{"formula": "trigonal Cs3Ag2CaBr9", "sg": "P-3m1, No. 164", "xc": "r2SCAN+rVV10", "plasma frequency ω_p [eV]": 1.01, "root-mean-square Fermi velocity [×10⁵ m/s]": 2.34, "electrical resistivity times electron MFP [×10⁻¹⁶ Ω m²]": 122, "ω_p,min [eV]": 0.66, "largest intraband plasma frequency [eV]": 1.14, "electrical resistivity times electron mean free path (ρ·λ) for transport along the best axis [×10⁻¹⁶ Ω m²]": 98.2}
{"formula": "tetragonal Mn2CoAu", "sg": "P4/mmm, No. 123", "xc": "DFT-r2SCAN", "plasma frequency ω_p [eV]": 3.99, "root-mean-square Fermi velocity [×10⁵ m/s]": 5.23, "electrical resistivity times electron MFP [×10⁻¹⁶ Ω m²]": 18.4, "ω_p,min [eV]": 1.90, "largest intraband plasma frequency [eV]": 4.70, "electrical resistivity times electron mean free path (ρ·λ) for transport along the best axis [×10⁻¹⁶ Ω m²]": 13.8}
{"formula": "orthorhombic BaMgAgZn2", "sg": "Imm2, No. 44", "xc": "DFT-r2SCAN", "plasma frequency ω_p [eV]": 4.95, "root-mean-square Fermi velocity [×10⁵ m/s]": 6.30, "electrical resistivity times electron MFP [×10⁻¹⁶ Ω m²]": 13.6, "ω_p,min [eV]": 4.45, "largest intraband plasma frequency [eV]": 5.26, "electrical resistivity times electron mean free path (ρ·λ) for transport along the best axis [×10⁻¹⁶ Ω m²]": 12.0}
{"formula": "orthorhombic Y3Cu4Ga4", "sg": "Immm, No. 71", "xc": "DFT-r2SCAN", "plasma frequency ω_p [eV]": 3.78, "root-mean-square Fermi velocity [×10⁵ m/s]": 3.66, "electrical resistivity times electron MFP [×10⁻¹⁶ Ω m²]": 13.7, "ω_p,min [eV]": 3.60, "largest intraband plasma frequency [eV]": 4.01, "electrical resistivity times electron mean free path (ρ·λ) for transport along the best axis [×10⁻¹⁶ Ω m²]": 12.1}
{"formula": "GeSiTe3", "sg": "P-31m", "xc": "r2SCAN+rVV10", "plasma frequency ω_p [eV]": 2.73, "root-mean-square Fermi velocity [×10⁵ m/s]": 4.05, "electrical resistivity times electron MFP [×10⁻¹⁶ Ω m²]": 32.6, "ω_p,min [eV]": 2.28, "largest intraband plasma frequency [eV]": 2.92, "electrical resistivity times electron mean free path (ρ·λ) for transport along the best axis [×10⁻¹⁶ Ω m²]": 31.0}
{"formula": "monoclinic Sc5TiC4", "sg": "C2/m, No. 12", "xc": "DFT-r2SCAN", "plasma frequency ω_p [eV]": 1.76, "root-mean-square Fermi velocity [×10⁵ m/s]": 2.92, "electrical resistivity times electron MFP [×10⁻¹⁶ Ω m²]": 54.0, "ω_p,min [eV]": 1.09, "largest intraband plasma frequency [eV]": 2.12, "electrical resistivity times electron mean free path (ρ·λ) for transport along the best axis [×10⁻¹⁶ Ω m²]": 39.4}
{"formula": "monoclinic SnIrS4", "sg": "C2/m, No. 12", "xc": "r2SCAN+rVV10", "plasma frequency ω_p [eV]": 2.39, "root-mean-square Fermi velocity [×10⁵ m/s]": 2.31, "electrical resistivity times electron MFP [×10⁻¹⁶ Ω m²]": 22.1, "ω_p,min [eV]": 1.42, "largest intraband plasma frequency [eV]": 3.13, "electrical resistivity times electron mean free path (ρ·λ) for transport along the best axis [×10⁻¹⁶ Ω m²]": 13.8}
{"formula": "cubic BaSrZrNbO6", "sg": "F-43m, No. 216", "xc": "DFT-r2SCAN", "plasma frequency ω_p [eV]": 3.46, "root-mean-square Fermi velocity [×10⁵ m/s]": 5.29, "electrical resistivity times electron MFP [×10⁻¹⁶ Ω m²]": 21.8}
{"formula": "VWMoCr", "sg": "F-43m", "xc": "DFT-r2SCAN", "plasma frequency ω_p [eV]": 5.82, "root-mean-square Fermi velocity [×10⁵ m/s]": 5.21, "electrical resistivity times electron MFP [×10⁻¹⁶ Ω m²]": 9.10, "spin polarization of the current [%]": -33}
{"formula": "orthorhombic MnB4", "sg": "Pnnm, No. 58", "xc": "DFT-r2SCAN", "plasma frequency ω_p [eV]": 2.52, "root-mean-square Fermi velocity [×10⁵ m/s]": 5.66, "electrical resistivity times electron MFP [×10⁻¹⁶ Ω m²]": 46.1, "ω_p,min [eV]": 1.52, "largest intraband plasma frequency [eV]": 3.06, "electrical resistivity times electron mean free path (ρ·λ) for transport along the best axis [×10⁻¹⁶ Ω m²]": 32.1}
{"formula": "2H-NbS2", "sg": "P6_3/mmc, No. 194", "xc": "r2SCAN+rVV10", "plasma frequency ω_p [eV]": 4.17, "root-mean-square Fermi velocity [×10⁵ m/s]": 4.64, "electrical resistivity times electron MFP [×10⁻¹⁶ Ω m²]": 14.1, "ω_p,min [eV]": 1.81, "largest intraband plasma frequency [eV]": 4.95, "electrical resistivity times electron mean free path (ρ·λ) for transport along the best axis [×10⁻¹⁶ Ω m²]": 10.2}
{"formula": "orthorhombic Pd2Ag5Ga", "sg": "Pbam, No. 55", "xc": "DFT-r2SCAN", "plasma frequency ω_p [eV]": 4.95, "root-mean-square Fermi velocity [×10⁵ m/s]": 7.12, "electrical resistivity times electron MFP [×10⁻¹⁶ Ω m²]": 15.7, "ω_p,min [eV]": 4.29, "largest intraband plasma frequency [eV]": 5.64, "electrical resistivity times electron mean free path (ρ·λ) for transport along the best axis [×10⁻¹⁶ Ω m²]": 12.5}
{"formula": "monoclinic Nb2RhSe6", "sg": "C2/m, No. 12", "xc": "r2SCAN+rVV10", "plasma frequency ω_p [eV]": 2.36, "root-mean-square Fermi velocity [×10⁵ m/s]": 3.96, "electrical resistivity times electron MFP [×10⁻¹⁶ Ω m²]": 36.2, "ω_p,min [eV]": 0.61, "largest intraband plasma frequency [eV]": 3.83, "electrical resistivity times electron mean free path (ρ·λ) for transport along the best axis [×10⁻¹⁶ Ω m²]": 14.3}
{"formula": "Hf3Zr2Ge3", "sg": "P63/mcm", "xc": "DFT-r2SCAN", "plasma frequency ω_p [eV]": 2.86, "root-mean-square Fermi velocity [×10⁵ m/s]": 3.87, "electrical resistivity times electron MFP [×10⁻¹⁶ Ω m²]": 24.9, "ω_p,min [eV]": 2.52, "largest intraband plasma frequency [eV]": 3.44, "electrical resistivity times electron mean free path (ρ·λ) for transport along the best axis [×10⁻¹⁶ Ω m²]": 18.5}
{"formula": "rhombohedral Mg2GaAl3", "sg": "R-3m, No. 166", "xc": "DFT-r2SCAN", "plasma frequency ω_p [eV]": 8.11, "root-mean-square Fermi velocity [×10⁵ m/s]": 11.5, "electrical resistivity times electron MFP [×10⁻¹⁶ Ω m²]": 8.92, "ω_p,min [eV]": 7.86, "largest intraband plasma frequency [eV]": 8.58, "electrical resistivity times electron mean free path (ρ·λ) for transport along the best axis [×10⁻¹⁶ Ω m²]": 8.14}
{"formula": "monoclinic Ti4SnBi", "sg": "C2/m, No. 12", "xc": "DFT-r2SCAN", "plasma frequency ω_p [eV]": 2.48, "root-mean-square Fermi velocity [×10⁵ m/s]": 2.70, "electrical resistivity times electron MFP [×10⁻¹⁶ Ω m²]": 24.6, "ω_p,min [eV]": 2.26, "largest intraband plasma frequency [eV]": 2.80, "electrical resistivity times electron mean free path (ρ·λ) for transport along the best axis [×10⁻¹⁶ Ω m²]": 20.0}
{"formula": "IrCu4Zn4", "sg": "I4/mmm", "xc": "DFT-r2SCAN", "plasma frequency ω_p [eV]": 5.80, "root-mean-square Fermi velocity [×10⁵ m/s]": 6.95, "electrical resistivity times electron MFP [×10⁻¹⁶ Ω m²]": 11.1, "ω_p,min [eV]": 5.10, "largest intraband plasma frequency [eV]": 7.00, "electrical resistivity times electron mean free path (ρ·λ) for transport along the best axis [×10⁻¹⁶ Ω m²]": 8.14}
{"formula": "orthorhombic In3Te", "sg": "Pmmn, No. 59", "xc": "r2SCAN+rVV10", "plasma frequency ω_p [eV]": 4.59, "root-mean-square Fermi velocity [×10⁵ m/s]": 7.78, "electrical resistivity times electron MFP [×10⁻¹⁶ Ω m²]": 19.5, "ω_p,min [eV]": 3.46, "largest intraband plasma frequency [eV]": 5.74, "electrical resistivity times electron mean free path (ρ·λ) for transport along the best axis [×10⁻¹⁶ Ω m²]": 13.1}
{"formula": "orthorhombic TaCrCo", "sg": "Imma, No. 74", "xc": "DFT-r2SCAN", "plasma frequency ω_p [eV]": 3.31, "root-mean-square Fermi velocity [×10⁵ m/s]": 2.47, "electrical resistivity times electron MFP [×10⁻¹⁶ Ω m²]": 11.9, "ω_p,min [eV]": 3.19, "largest intraband plasma frequency [eV]": 3.40, "electrical resistivity times electron mean free path (ρ·λ) for transport along the best axis [×10⁻¹⁶ Ω m²]": 11.4}
{"formula": "tetragonal Ti2NiZn", "sg": "P4/mmm, No. 123", "xc": "DFT-r2SCAN", "plasma frequency ω_p [eV]": 2.76, "root-mean-square Fermi velocity [×10⁵ m/s]": 3.04, "electrical resistivity times electron MFP [×10⁻¹⁶ Ω m²]": 21.0, "ω_p,min [eV]": 1.37, "largest intraband plasma frequency [eV]": 3.24, "electrical resistivity times electron mean free path (ρ·λ) for transport along the best axis [×10⁻¹⁶ Ω m²]": 15.5}
{"formula": "tetragonal Ta4Ir5", "sg": "I4/mmm, No. 139", "xc": "DFT-r2SCAN", "plasma frequency ω_p [eV]": 3.28, "root-mean-square Fermi velocity [×10⁵ m/s]": 3.21, "electrical resistivity times electron MFP [×10⁻¹⁶ Ω m²]": 16.2, "ω_p,min [eV]": 2.73, "largest intraband plasma frequency [eV]": 4.15, "electrical resistivity times electron mean free path (ρ·λ) for transport along the best axis [×10⁻¹⁶ Ω m²]": 10.6}
{"formula": "orthorhombic Ba2Ge3Si", "sg": "Fmmm, No. 69", "xc": "DFT-r2SCAN", "plasma frequency ω_p [eV]": 3.14, "root-mean-square Fermi velocity [×10⁵ m/s]": 5.26, "electrical resistivity times electron MFP [×10⁻¹⁶ Ω m²]": 28.1, "ω_p,min [eV]": 2.22, "largest intraband plasma frequency [eV]": 3.57, "electrical resistivity times electron mean free path (ρ·λ) for transport along the best axis [×10⁻¹⁶ Ω m²]": 21.1}
{"formula": "tetragonal Ba2Ir3PdSb4", "sg": "P-4m2, No. 115", "xc": "DFT-r2SCAN", "plasma frequency ω_p [eV]": 3.63, "root-mean-square Fermi velocity [×10⁵ m/s]": 4.51, "electrical resistivity times electron MFP [×10⁻¹⁶ Ω m²]": 18.2, "ω_p,min [eV]": 2.42, "largest intraband plasma frequency [eV]": 4.10, "electrical resistivity times electron mean free path (ρ·λ) for transport along the best axis [×10⁻¹⁶ Ω m²]": 13.7}
{"formula": "V6MoCr5", "sg": "Cmmm", "xc": "DFT-r2SCAN", "plasma frequency ω_p [eV]": 5.21, "root-mean-square Fermi velocity [×10⁵ m/s]": 3.62, "electrical resistivity times electron MFP [×10⁻¹⁶ Ω m²]": 7.32, "ω_p,min [eV]": 4.75, "largest intraband plasma frequency [eV]": 6.01, "electrical resistivity times electron mean free path (ρ·λ) for transport along the best axis [×10⁻¹⁶ Ω m²]": 5.50}
{"formula": "Pd4Cu3As", "sg": "I4/mmm", "xc": "DFT-r2SCAN", "plasma frequency ω_p [eV]": 5.10, "root-mean-square Fermi velocity [×10⁵ m/s]": 6.28, "electrical resistivity times electron MFP [×10⁻¹⁶ Ω m²]": 12.3, "ω_p,min [eV]": 4.45, "largest intraband plasma frequency [eV]": 5.40, "electrical resistivity times electron mean free path (ρ·λ) for transport along the best axis [×10⁻¹⁶ Ω m²]": 10.9}
{"formula": "rhombohedral Zr3Fe7Co2", "sg": "R-3m, No. 166", "xc": "DFT-r2SCAN", "plasma frequency ω_p [eV]": 2.72, "root-mean-square Fermi velocity [×10⁵ m/s]": 2.25, "electrical resistivity times electron MFP [×10⁻¹⁶ Ω m²]": 18.9, "ω_p,min [eV]": 2.60, "largest intraband plasma frequency [eV]": 2.96, "electrical resistivity times electron mean free path (ρ·λ) for transport along the best axis [×10⁻¹⁶ Ω m²]": 18.3}
{"formula": "orthorhombic Cr2B", "xc": "DFT-r2SCAN", "plasma frequency ω_p [eV]": 1.62, "root-mean-square Fermi velocity [×10⁵ m/s]": 1.52, "electrical resistivity times electron MFP [×10⁻¹⁶ Ω m²]": 31.2, "ω_p,min [eV]": 1.40, "largest intraband plasma frequency [eV]": 1.85, "electrical resistivity times electron mean free path (ρ·λ) for transport along the best axis [×10⁻¹⁶ Ω m²]": 24.9}
{"formula": "rhombohedral Sb3Te", "sg": "R-3m, No. 166", "xc": "r2SCAN+rVV10", "plasma frequency ω_p [eV]": 9.24, "root-mean-square Fermi velocity [×10⁵ m/s]": 13.5, "electrical resistivity times electron MFP [×10⁻¹⁶ Ω m²]": 8.12, "ω_p,min [eV]": 9.19, "largest intraband plasma frequency [eV]": 9.33, "electrical resistivity times electron mean free path (ρ·λ) for transport along the best axis [×10⁻¹⁶ Ω m²]": 7.97}
{"formula": "ScHfZn", "sg": "I4mm", "xc": "DFT-r2SCAN", "plasma frequency ω_p [eV]": 3.18, "root-mean-square Fermi velocity [×10⁵ m/s]": 2.96, "electrical resistivity times electron MFP [×10⁻¹⁶ Ω m²]": 15.5, "ω_p,min [eV]": 2.04, "largest intraband plasma frequency [eV]": 3.61, "electrical resistivity times electron mean free path (ρ·λ) for transport along the best axis [×10⁻¹⁶ Ω m²]": 12.1}
{"formula": "orthorhombic Ca4Mg2Ag5", "sg": "Ibam, No. 72", "xc": "DFT-r2SCAN", "plasma frequency ω_p [eV]": 3.36, "root-mean-square Fermi velocity [×10⁵ m/s]": 4.45, "electrical resistivity times electron MFP [×10⁻¹⁶ Ω m²]": 21.3, "ω_p,min [eV]": 3.18, "largest intraband plasma frequency [eV]": 3.53, "electrical resistivity times electron mean free path (ρ·λ) for transport along the best axis [×10⁻¹⁶ Ω m²]": 19.8}
{"formula": "rhombohedral CaSc3Au4", "sg": "R-3m, No. 166", "xc": "DFT-r2SCAN", "plasma frequency ω_p [eV]": 4.54, "root-mean-square Fermi velocity [×10⁵ m/s]": 5.43, "electrical resistivity times electron MFP [×10⁻¹⁶ Ω m²]": 13.9, "ω_p,min [eV]": 3.97, "largest intraband plasma frequency [eV]": 4.81, "electrical resistivity times electron mean free path (ρ·λ) for transport along the best axis [×10⁻¹⁶ Ω m²]": 12.6}
{"formula": "YPdPt2Ge2", "sg": "P-3m1", "xc": "DFT-r2SCAN", "plasma frequency ω_p [eV]": 4.98, "root-mean-square Fermi velocity [×10⁵ m/s]": 6.80, "electrical resistivity times electron MFP [×10⁻¹⁶ Ω m²]": 15.6, "ω_p,min [eV]": 1.77, "largest intraband plasma frequency [eV]": 5.97, "electrical resistivity times electron mean free path (ρ·λ) for transport along the best axis [×10⁻¹⁶ Ω m²]": 11.2}